Calculated properties

We ran PBEsol+DMFT on the (10-11) face of rhombohedral Fe$_3$Ga$_2$ in R-3m (t$_{film}$ = 6.7 Å) and found that its largest lasting moment of a d shell in the paramagnet is 2.438 μB and its largest instantaneous moment of a d shell is 2.693 μB. We ran hybrid DFT (HSE06) on the (0 1 0) face of orthorhombic TaWMo$_2$ in Immm (t$_{film}$ = 11.2 Å) and found that its density of states within about 0.2 eV of the Fermi level is 0.562 states/eV per atom. We ran hybrid DFT (HSE06) on the (0 1 0) face of monoclinic Ag$_2$HgSiS$_3$Te in Cm (t$_{film}$ = 11.9 Å) and found that its mean distance to the nearest neighbour is 2.326 Å, its distance between the film's outermost nuclei is 11.63 Å and its shortest distance between two atoms is 2.059 Å. We ran HSE06+D3(BJ) on an ultrathin sheet of rhombohedral Ga$_2$S$_2$Te in R-3m (1 ML) and found that its theoretical band gap is 0.00 eV. When the (0 0 1) face of monoclinic KScTi$_2$O$_6$ in C2/c (t$_{film}$ = 11.7 Å) is calculated with hybrid DFT (HSE06), the ionization energy is 6.97 eV. When In substituting for Cd in CdZn3Te4 in R3m (1 in 4) is calculated with TASK, the theoretical widest gap near the Fermi level is 1.542 eV and the theoretical gap between filled and empty levels is 0.000 eV. We ran MACE-MPA-0 (machine-learned potential) on neutral antisite As on the P sublattice (site 1 of 6) in monoclinic In$_7$GaP$_6$As$_2$ in Pm (pure-element reservoirs, 32-atom supercell) and found that its formation energy is 0.01 eV. When Ag incorporated on the Mg sublattice in cubic Sr$_2$MgSO$_6$ in Fm-3m (1/4 substitution) is calculated with DFT (r2SCAN) (remark: doubtful), the net spin moment of the cell is 0.318 μB and the largest spin moment on one atom is 0.100 μB. When the (0001) surface of Cu3Si in P63/mmc (10.2 Å film) is calculated with DFT (r2SCAN), the density of states within about 0.2 eV of the Fermi level is 0.362 states/eV per atom. We ran hybrid DFT (HSE06) on the (0 0 1) face of monoclinic zinc diarsenide (t$_{film}$ = 11.7 Å) and found that its ionization energy is 5.35 eV. We ran DFT-LDA on trigonal KNaCu$_2$Te$_2$ in P-3m1 and found that its electron effective mass is 0.09 electron masses. We ran DFT (r2SCAN) on Zr substituting for V in A15 V3Pt in Pm-3n (1 in 24) and found that its lattice constant a is 4.815 Å, its mean distance from the doped site to its 14 nearest neighbours is 2.861 Å and its change in volume per atom is 1.987 %.